formula & space group & system & method & remark & defect formation energy [eV] \\
\hline
trigonal SrCuTeO$_{6}$ & P312, trigonal & $\mathrm{H_{i}}^{0}$, relative to the pure elements, supercell of 27 atoms & r2SCAN+D3(BJ)-ATM & doubtful: it includes the strain energy of another functional's geometry & -2.1 \\